First-principles data

zincblende GaP, O–H complex (O_{P}–H_{i}), q = +1, S = 1/2, approximate Cs symmetry by DD-PBE0 on HSE06 geometries (remark: this charge is never the stable one) => net spin on all the Ga atoms 0.44 electrons, net spin on all the H atoms 0.23 electrons, net spin on all the O atoms 0.07 electrons, net spin on all the P atoms 0.26 electrons
ordered Hf0.5Zr0.5O2 (Pc, #7), Ga–Si complex (Ga_{Hf}–Si_{Hf}), polar orthorhombic phase, alternating Hf/Zr (001) layers, charge state 0, S = 1/2, approximately C1 symmetry by PBEsol on HSE06 geometries (remark: a lower, rearranged state exists) => net spin on all the Ga atoms 0.00 electrons, net spin on all the Hf atoms 0.00 electrons, net spin on all the O atoms 1.01 electrons, net spin on all the Si atoms -0.01 electrons, net spin on all the Zr atoms -0.01 electrons
alpha-GaN, K replacing Ga (K_{Ga}), q = -1, S = 1/2, approximate Cs symmetry by r²SCAN on HSE06 geometries => net spin on all the Ga atoms -0.02 electrons, net spin on all the K atoms 0.04 electrons, net spin on all the N atoms 0.98 electrons
monoclinic Ga2O3, Li–Ti complex (Li_{Ga}–Ti_{Ga}), defect charge 0, S = 1/2, Ga positions (4 × O, d_avg = 1.84 Å) and (6 × O, d_avg = 2.00 Å), ~C1 point symmetry by HSE06 => net spin on all the Ga atoms -0.02 electrons, net spin on all the Li atoms 0.00 electrons, net spin on all the O atoms 1.02 electrons, net spin on all the Ti atoms 0.00 electrons